DFT results

AlZnAg2F7 (space group Imma, no. 74), (001) face, F-terminated, with 2 F beneath and, on the other side, terminated by 4 F, with Ag2Al2 beneath by r2SCAN -> avg. surface energy γs 0.67 J m-2, filled surface-state level above Ev 1.34 eV, mean tensile surface stress averaged over in-plane directions 0.6 N/m
SrTeO3·H2O (space group P21/c, no. 14), (110) face, Te-terminated, with H beneath, from the bulk band edges by r2SCAN+rVV10 -> E_vac − E_VBM 6.21 eV
HgC4N2H4Cl2 (space group C2/m, no. 12) by r2SCAN+rVV10 -> exfoliation energy 20.4 meV/Å^2, E_exfoliation 45 meV per atom, monolayer IP 6.35 eV
Ga7BN8 (space group Cm, no. 8), B vacancy (V_B) by r2SCAN with HSE06 band edges -> E_ZPL (electron capture, initial charge -2) 1.28 eV, relaxation energy for electron capture in charge state -2 0.60 eV, mean energy of the phonons coupled to electron capture by a center of charge -2 60 meV, HR factor S, lower limit (e⁻ capture, charge state -2) 10.1, configuration-coordinate crossing-point barrier for electron capture by the -2 charge state 0.19 eV, luminescence peak if a centre of charge -2 captures an electron radiatively 0.68 eV
Ba3ZrS5 (space group I4/mcm), (110) surface, ending in BaS2 over Ba2Zr2S4, from the bulk band edges by HSE06 -> E_vac − E_VBM 4.87 eV
rutile TiO2, Ge–vacancy pair moving on the Ti sublattice, charge state -4 by RPA+ on r2SCAN's orbitals (remark: this method missed its lab check) -> [0 0 1] migration barrier 1.71 eV
IrYSi3 (space group I4mm, no. 107), (101) face, Si-terminated, with Si and Ir beneath by r2SCAN -> E_vac − EF 4.77 eV
Ge4Se3S (space group P-1, no. 2), La on the Ge site (La_Ge), 2i site, fractional coordinates 0.24, 0.87, 0.38, growth regime where this defect forms most readily by r2SCAN+rVV10 with HSE06 band edges (remark: further charges may be stable) -> E_form (EF at midgap) 1.25 eV
C8H18Cu3N12O6S2 (space group P-1, no. 2), (1-10) face, terminated by H (out of HN), with half a plane of H, N (out of HN) and H beneath by r2SCAN+rVV10 -> isotropic surface stress f (tensile positive) 0.2 N/m
hexagonal delafossite ScCuO2, Co on the Sc site (Co_Sc) by r2SCAN with HSE06 band edges -> photoluminescence linewidth at 300 K for recombination of a valence-band hole with the defect in charge state -2 0.41 eV
LaCuTeS (space group P21/c), (11-1) surface, ending in Te over Cu by r2SCAN -> isotropic surface stress f (tensile positive) 0.4 N/m
HgCd7Te8 (space group F-43m), Te vacancy, site 16e at 0.87 0.87 0.87 by DD-RSH-CAM (remark: further charges may be stable) -> transition level ε(2+/0) measured from the VBM 0.85 eV, transition level ε(2+/0) measured down from the CBM 0.79 eV
tetragonal TiBaO3, O vacancy (V_O), at (0.5, 0.5, 0.04) on the 1b Wyckoff position by r2SCAN with HSE06 band edges (remark: further charges may be stable; By its imaginary polar vibration the perfect crystal would distort at 0 K, and these numbers are for the undistorted form) -> zero-phonon line energy E_ZPL for capture of a hole by the defect with charge +1 3.11 eV, Franck-Condon shift dFC for capture of a hole by a center of charge +1 0.63 eV, mean phonon energy of the q → q + 1 hole-capture transition with q = +1 81 meV, Huang–Rhys factor S (lower bound, hole capture, q = +1) 7.8, classical activation energy for non-radiative capture of a hole by the defect with charge +1 2.45 eV, PL peak position for radiative hole capture by the +1 charge state 2.48 eV
CrScZnS4 (space group Imma, no. 74), (110) face, terminated by half a plane of Zn, with S beneath by r2SCAN -> outward relaxation of surface Zn atoms relative to the slab center -1.43 Å
LaSrAsSe (space group R3m, no. 160), N on the Se site (N_Se), at the defect's most favorable μ limit by r2SCAN+rVV10 with HSE06 band edges -> E_form (EF at midgap) 1.07 eV
monoclinic Nb2CuO6 (space group P21/c, no. 14), (011) face, O-terminated, with O and O beneath, from the bulk band edges by r2SCAN -> E_vac − E_VBM 6.45 eV
AgCuAl2Te4 (space group I-4), Al vacancy, site 2d at 0 0.5 0.75, in the growth that favours it most by r2SCAN+rVV10 with HSE06 band edges (remark: further charges may be stable) -> ΔEf(q = -3) with the Fermi energy at the VBM 4.17 eV
Nb3VSn2C2 (space group P3m1), (10-10) surface, ending in Sn (out of Nb2Sn) over NbV (out of NbVSn) and 2 C and, on the other side, ending in Sn (out of NbVSn) over 2 Nb (out of Nb2Sn) and 2 C by r2SCAN -> avg. surface energy γs 1.72 J m-2, mean tensile surface stress averaged over in-plane directions 2.4 N/m
WSr2O5 (space group C2/c, no. 15), (100) face, Sr-terminated, with 2 O beneath, from the bulk band edges by r2SCAN -> E_vac − E_VBM 3.67 eV
FeB2 (space group Pnma, no. 62), (010) face, B-terminated, with Fe beneath, from the bulk band edges by r2SCAN -> E_vac − E_VBM 5.63 eV
cubic Sc2O3 (space group Ia-3, no. 206), Mg–N complex (Mg_Sc–N_O) by HSE06 -> transition level ε(0/−) measured from the VBM 2.28 eV, transition level ε(0/−) measured down from the CBM 3.42 eV, transition level ε(−/2−) measured from the VBM 2.84 eV, transition level ε(−/2−) measured down from the CBM 2.86 eV
defect chalcopyrite Ga2ZnSe4 (space group I-4, no. 82), Mg on the Ga site (Mg_Ga), 2c position, (x, y, z) = (0, 0.5, 0.25), growth chemical potentials minimizing the defect's E_form by r2SCAN with HSE06 band edges (remark: further charges may be stable) -> E_form (EF at midgap) 0.37 eV
PtIrMnTa (space group Pmmm, no. 47), (100) face, TaPt-terminated, with MnIr beneath by r2SCAN -> E_vac − EF 4.71 eV
rock-salt CaS by r2SCAN -> shortest Ca–S distance 2.85 Å